Simulation summary

crystal	space group	case	method	result
(001) RbTiSe2 surface	C2/c, no. 15	film thickness 8.3 Å	GGA-PBEsol	maximum local spin moment 0.749 μ_B
Bi6S11I	C2/m	close pair	r2SCAN+D3(BJ)	E_int of the pair (< 0 for attraction) -1.599 eV